PBEsol (partly with r2SCAN force constants) + T-matrix and Boltzmann transport run on aluminium nitride, substitutional Si impurity at the N site, charge state -1, free-carrier scattering neglected, defect concentration 1 × 10²⁰ cm⁻³, T = 300 K, RTA (remark: the same calculation in r2SCAN missed its lab check on dopants that give free carriers; the defect's scattering is probably a little low; the change in the bonds probably reaches beyond the atoms calculated) finished: 50% accumulation frequency of the lattice thermal conductivity = 3.2 THz, phonon mean free path (MFP) at which cumulative κ reaches 50% of the total = 270 nm
rev-vdW-DF2//r2SCAN+rVV10 run on adsorbed H2O2 on the hydroxylated (-111) surface of monoclinic HfO2, with 2.3 terminal and 2.3 bridging OH groups per nm², molecularly adsorbed at 0.76 per nm² (remark: not checked against measurements) finished: electronic adsorption energy ΔE_ads, exothermic negative = -1.40 eV
scalar-relativistic LDA run on neutral N atom interacting with a neutral P atom in vacuum, pair energy minus the sum of the isolated-atom energies, lowest state found (remark: not checked against measurements) finished: E_int at R = 0.35 Å = 747.0 eV, E_int at R = 0.4 Å = 527.3 eV, E_int at R = 0.45 Å = 382.4 eV, E_int at R = 0.5 Å = 284.7 eV, E_int at R = 0.6 Å = 169.6 eV, E_int at R = 0.7 Å = 108.0 eV
scalar-relativistic Hartree-Fock run on neutral Na atom interacting with a neutral Ba atom in vacuum, pair energy minus the sum of the isolated-atom energies, lowest state found (remark: not checked against measurements) finished: E_int at R = 1.8 Å = 9.637 eV, E_int at R = 2 Å = 5.681 eV, E_int at R = 2.2 Å = 3.564 eV, E_int at R = 2.4 Å = 2.361 eV, E_int at R = 2.6 Å = 1.618 eV, E_int at R = 2.8 Å = 1.129 eV